Task: estimate the rev-vdW-DF2 result for adsorbed CN on NiAl(110) (mixed Al/Ni termination, O precoverage 10.7 nm⁻²) (periodic surface cell of 0.94 square nanometres) (remark: the surface itself rearranges).
Answer: shortest bond from adsorbate C to surface Ni 1.90 Å, shortest bond from adsorbate C to surface Al 2.12 Å, shortest bond from adsorbate N to surface Al 1.90 Å and C-N bond length within the adsorbate 1.23 Å

Q: What does rev-vdW-DF2 give for adsorbed CH$_3$N(C)CH$_2$CCH$_2$ on Ni(111)?
A: The shortest bond from adsorbate C to surface Ni is 1.84 Å, the shortest bond from adsorbate H to surface Ni is 1.76 Å, the longest C-N bond length within the adsorbate is 1.47 Å, the longest C-C bond length within the adsorbate is 1.51 Å and the C-H bond length within the adsorbate is 1.15 Å.

Task: estimate the rev-vdW-DF2 result for CN adsorbed on Ni-terminated δ-Ni2Si(100) (axes b < a < c).
Answer: shortest bond from adsorbate C to surface Ni 1.84 Å, shortest bond from adsorbate N to surface Ni 1.96 Å and C-N bond length within the adsorbate 1.19 Å